[r²SCAN+rVV10] Ti3Nb2C2N3 (space group Imm2, orthorhombic): calculated E_gap = 0.00 eV
[GGA-PBE] Pd2TeSe2S, isolated sheet: calculated E_gap = 1.07 eV